First-principles data

Compound & Symmetry & Case & Method & Average DOS within approximately ±0.4 eV of the Fermi level [states/eV per atom] \\
\hline
SnGe3 & P-1 & In substituting for Sn (next to 2 Ge and 2 Sn), 1 in 8 & BEEF-vdW & 0.118 \\